Calculated properties

| Formula | System | Theory | Remark | Result |
|---|---|---|---|---|
| an O vacancy near the interface of amorphous HfO2 on amorphous InGaZn4O7 | 0.2 Å into the amorphous HfO2 from interface 1, at a site bonded to 2 Hf + 1 Zn | HISS | one site in one model; one charge is only metastable; the defect moves or rebonds away from this site; a lower structure may be missing; the same calculation in HSE06 missed its lab check | ε(+2/0) − E$_{VBM}$, a-InGaZn$_4$O$_7$ 5.21 eV |
| near-interfacial V_O in an amorphous Al$_2$O$_3$/InGaZn$_4$O$_7$ bilayer, both layers amorphous | 2.2 Å into the amorphous InGaZn4O7 from interface 1, at a site bonded to 4 Zn | HSE06 hybrid DFT | one site in one model; a metastable level; the glass itself may hold the carrier; a lower structure may be missing; this method missed its lab check | ε(+2/+1) − E$_{VBM}$, a-InGaZn$_4$O$_7$ 2.22 eV; separation between the amorphous InGaZn$_4$O$_7$ conduction-band edge and the +2/+1 trap level, E$_C$ − E$_t$ 0.25 eV; ε(+2/+1) − E$_{VBM}$, a-Al$_2$O$_3$ 2.01 eV; separation between the amorphous Al$_2$O$_3$ conduction-band edge and the +2/+1 trap level, E$_C$ − E$_t$ 3.43 eV |